{"formula": "OSiO* → SiO* + O* on the Al-terminated θ-CuAl2(001) surface", "xc": "r²SCAN+rVV10//rev-vdW-DF2", "remark": "the same calculation in rev-vdW-DF2 missed its lab check; the surface itself rearranges", "activation barrier from the adsorbed reactant [eV]": 0.79}
{"formula": "NiSi2", "case": "(110) surface, fluorite structure, unreconstructed, terrace ending in a whole Si-Ni-Si layer, vicinal to (111), lowest-energy edge termination in PBEsol at midway chemical potentials, whose least coordinated atom is Ni with 6 neighbours, stoichiometric", "xc": "RPBE on rescaled PBEsol geometries", "remark": "not checked against measurements", "work function [eV]": 4.52}
{"formula": "near-interface O vacancy with added NH, for a-HfO2 on a-In3GaZn2O8", "case": "0.5 Å into the amorphous In3GaZn2O8 from interface 1", "xc": "HISS", "remark": "one site in one model; shallow levels aren't counted; the passivant doesn't stay bonded at the defect; includes a wider rearrangement of the stack", "stable charge with the Fermi level at the VBM of amorphous In3GaZn2O8 [e]": 4, "stable charge with the Fermi level at the CBM of amorphous In3GaZn2O8 [e]": 0.00}
{"formula": "gas-phase reaction WOI2 → WOI + I", "xc": "r²SCAN-D4//PBE0-D3(BJ)", "remark": "not checked against measurements", "reaction enthalpy at 298 K [kJ/mol]": 322.5}
{"formula": "SiO2/Si(001) (model 3)", "case": "added F atom (bonded to 1 Si at 1.62 Å; 2.2 Å into the Si from the interface) at a regular Si-Si bond with added 2 F (charge 0; 0.6 Å into the Si from the interface) in a stack", "xc": "hybrid DFT (HSE06)", "remark": "one small model of the interface; atoms move off their sites", "intrinsic-atomic-orbital (IAO) charge of F (ground state) [e]": -0.55}
{"formula": "β-Ga2O3", "sg": "C2/m, #12", "case": "C_O defect, on the O site with 3 Ga neighbours at a mean 1.91 Å, net spin 0 μB at charge +2 and 1 μB at charge +1, in a metastable form at charge +1", "xc": "DFT (r2SCAN)", "remark": "one charge is never the lowest (negative U); such energies were too low in their lab check", "vertical photoionization energy (electron release from charge +1) [eV]": 2.48}
{"formula": "ZrO2", "sg": "P42/nmc", "case": "interstitial Au", "xc": "DFT (r2SCAN)", "remark": "the guest may have taken a host atom's site; this charge state isn't settled", "distance from the Au atom to its nearest neighbour, O (charge -1) [Å]": 2.42}
{"formula": "Al5W", "sg": "P6322, #182", "case": "aluminum-on-tungsten-site plus tungsten monovacancy pair", "xc": "DFT (r2SCAN)", "remark": "this method missed its lab check on diffusion in compounds; its lowest form is Al vacancy plus 2 × Al on W's site; uses lower magnetic states in which it wasn't relaxed", "migration barrier (in the basal plane) [eV]": 4.70, "activation energy of diffusion, formation plus migration (in the basal plane, stoichiometric crystal at 300 °C) [eV]": 7.86, "migration barrier counted from the lowest metastable state on its path (in the basal plane) [eV]": 4.28, "saddle-point energy relative to the unreconstructed defect (in the basal plane) [eV]": 4.45, "migration barrier (along c) [eV]": 4.76, "activation energy of diffusion, formation plus migration (along c, stoichiometric crystal at 300 °C) [eV]": 7.93}
{"formula": "antiparallel PtSe2 bilayer undergoing an interlayer translation from the AbC AcB to the AbC BaC registry", "case": "under a vertical pressure of 1 GPa, sites lettered from the bottom, anions in capitals", "xc": "rev-vdW-DF2", "remark": "the same calculation in r2SCAN+rVV10 missed its lab check; sensitive to the choice of valence shells", "width of a shear domain wall (Frenkel-Kontorova model) [nm]": 2.32}
{"formula": "amorphous InGaZnO4", "case": "In atom (neighbours O at 2.10, 2.13, 2.15, 2.18, 2.29 and 2.31 Å; nearest metal Zn at 3.10 Å; 4.4 Å from the defect) at an O vacancy holding one H (charge 0; as H on metal; the missing O was bonded to 1 In, 1 Ga and 1 Zn; nearest metals Ga at 1.6 Å, In at 1.8 Å, Ga at 2.6 Å, Ga at 3.5 Å and Ga at 3.6 Å)", "xc": "HSE06 on r²SCAN geometries", "remark": "a learned potential made the glass; the structure isn't a minimum in HSE06; this form is never the stable one in HSE06", "net s spin on the atom (in its PAW sphere) [electrons]": 0.002, "net p spin on the atom (in its PAW sphere) [electrons]": 0.000, "net d spin on the atom (in its PAW sphere) [electrons]": 0.001}
{"formula": "bare Ru(0001)", "case": "surface Ru atom (bonded to 9 Ru, and to O of the adsorbate; level with the adsorbate-free surface's top heavy atom) beside reacted MeCHO (split into C2H3O (on Ru) and H (on Ru)), coverage 0.99 per nm²", "xc": "PBEsol ΔSCF on r²SCAN+rVV10 geometries", "remark": "other products may be lower", "core-level Ru 3d5/2 binding energy (from the Fermi level, calibrated to one measured line) [eV]": 279.87, "core-level Ru 3d5/2 binding-energy shift (relative to the substrate's own line) [eV]": -0.12}
{"formula": "shorted thin-film capacitor of wurtzite-structured Ga0.67Sc0.33N(0001) with Ti-terminated TiN(111) as top and bottom electrodes", "case": "8 cation planes thick, ordered alloy with zigzag chains of the rarer cation, rock-salt TiN strained to fit the film, single domain", "xc": "r²SCAN+rVV10", "remark": "not checked against measurements; an interface reacted", "out-of-plane polarization in the film's middle as a share of the bulk's [%]": 99}
{"formula": "CCCCC adsorbed on the Ir (111) facet", "xc": "RPBE//rev-vdW-DF2", "remark": "the same calculation in rev-vdW-DF2 missed its lab check", "formation energy (against CH4(g) and H2(g)) [eV]": 10.39}
{"formula": "α-cristobalite SiO2(101) with 4.9 ≡Si-OH per nm² (one OH per surface Si bearing it)", "case": "etch step (*O)2(*S)SiF + HCl(g) → (*O)(*S)SiClF + *OH (HCl breaking the Si-O back bond; S in place of one of the site's O neighbours), 1.63 nm² cell", "xc": "r²SCAN+rVV10", "remark": "this method missed its lab check on barriers", "activation barrier (from the adsorbed state) [eV]": 1.46, "transition-state energy (relative to the separated reactants) [eV]": 1.13, "reverse barrier [eV]": 0.36}
{"formula": "Si", "sg": "Fd-3m, #227", "case": "nickel replacing silicon at the Frank partial dislocation bordering an inserted extra plane, Burgers vector 1/3⟨111⟩, line along ⟨110⟩, fault plane (111), core structure: 5/7 ring, with every atom fourfold, one defect per 15.4 Å of line", "xc": "HSE06 on r²SCAN geometries", "remark": "the same calculation in r2SCAN missed its lab check", "binding energy to the dislocation (positive if they attract, Fermi level 0.19 eV above the valence band) [eV]": 1.92, "binding energy to the dislocation (positive if they attract, Fermi level 0.8 eV above the valence band) [eV]": 1.84}
{"formula": "SiH3(NiPr2) adsorbate on NH2/NH-terminated β-Si3N4(0001) (6.0 NH2 nm⁻², 6.0 NH nm⁻²)", "case": "coverage 0.67 per nm², intact", "xc": "r²SCAN+rVV10", "remark": "not checked against measurements", "adsorption energy (negative if bound) [eV]": -0.54}
{"formula": "gaseous Nb(NH2)5", "case": "name: pentaamidoniobium", "xc": "ωB97X-D3(BJ)", "Hirshfeld charge on the Nb atom [e]": 0.89, "least positive Hirshfeld charge on one amido ligand [e]": -0.19, "most positive Hirshfeld charge on one amido ligand [e]": -0.13}
{"formula": "Ge", "sg": "Fd-3m", "case": "recoiling Ge atom, bonded to 4 Ge, 144-atom cell at 0 K, kicked about 3° off [111], 3° from pointing at a bonded neighbour, on a line that passes 0.1 Å from the Ge atom 2.5 Å ahead", "xc": "r²SCAN molecular dynamics", "farthest excursion of the struck atom (after a recoil of 6.91 eV) [Å]": 0.79, "farthest excursion of the struck atom (after a recoil of 8.29 eV) [Å]": 0.84, "farthest excursion of the struck atom (after a recoil of 9.95 eV) [Å]": 1.38, "farthest excursion of the struck atom (after a recoil of 10.9 eV) [Å]": 1.36, "farthest excursion of the struck atom (after a recoil of 11.9 eV) [Å]": 0.94}
{"formula": "GeH2(OH)-GeH3 + HF reaction in water (Ge-Ge cleavage, Ge cluster model)", "case": "3 further explicit waters, etchant at 1 mol/L, associative path", "xc": "ωB97M-V/C-PCM//B3LYP-D4", "remark": "this method missed its lab check", "Gibbs energy of the reactant complex relative to the separated reactants (25 °C) [kJ/mol]": 19.4, "Gibbs energy of the first transition state relative to the separated reactants (Ge-F forms and 4 H transfers, 25 °C) [kJ/mol]": 72.9, "Gibbs energy of the first intermediate relative to the separated reactants (adduct, 25 °C) [kJ/mol]": 5.0, "Gibbs energy of the second intermediate relative to the separated reactants (with the bond broken and a new group on the center, 25 °C) [kJ/mol]": 162.3, "Gibbs energy of the product complex relative to the separated reactants (25 °C) [kJ/mol]": 5.1}
{"formula": "gas-phase reaction TeCl2 + H2O → TeCl(OH) + HCl", "xc": "r²SCAN-D4//PBE0-D3(BJ)", "remark": "not checked against measurements", "reaction enthalpy at 298 K [kJ/mol]": 42.7}
{"formula": "transition state of the gas-phase abstraction Rh(Me-amd)(CO)2 + OH → Rh(CH3NC(CH2)NCH3)(CO)2 + H2O", "case": "doublet path; Me-amd: N,N'-dimethylacetamidinate", "xc": "ωB97X-D3(BJ)", "C-H distance (breaking bond) [Å]": 1.46, "C-H Mayer bond order (breaking bond)": 0.51, "O-H distance (forming bond) [Å]": 1.23, "O-H Mayer bond order (forming bond)": 0.46}
{"formula": "AlN", "case": "Er_Al defect, neutral", "xc": "DFT (PBEsol)", "distance from Er to N (the 3 nearest N) [Å]": 2.12, "stretching force constant between Er and N (the 3 nearest N) [eV/Å²]": 13.0, "distance from Er to N (the 4th nearest N) [Å]": 2.17, "stretching force constant between Er and N (the 4th nearest N) [eV/Å²]": 9.9}
{"formula": "aqueous conversion of [In(C2H6O7P2)(OH)(H2O)3] (octahedral, singlet, ligand bound by 2 phosphoryl O, protonated at alcohol O and phosphoryl O ×2) to [In(C2H6O7P2)(OH)(H2O)4] (octahedral, singlet, ligand bound by 1 phosphoryl O, protonated at alcohol O and phosphoryl O ×2)", "case": "balanced by liquid water; ligand, in any protonation state: 1-hydroxyethane-1,1-diphosphonate", "xc": "LC-ωPBE-D3(BJ)/SMD//B3LYP-D4 with no outer waters", "remark": "not checked against measurements", "standard Gibbs energy change at 25 °C [kJ/mol]": 23.7}
{"formula": "bare (110) face of molybdenum", "case": "dichlorobis(cyclopentadienyl)hafnium adsorbed, 1.12 nm² cell", "xc": "transition-state theory on optB88-vdW//r²SCAN+rVV10", "remark": "not checked against measurements", "Arrhenius activation energy of molecular desorption (250 °C) [eV]": 2.00, "log10 of the rate constant of molecular desorption in s⁻¹ (150 °C)": -5.7, "log10 of the rate constant of molecular desorption in s⁻¹ (250 °C)": -1.1, "log10 of the rate constant of molecular desorption in s⁻¹ (350 °C)": 2.0, "log10 of the rate constant of molecular desorption in s⁻¹ (450 °C)": 4.2}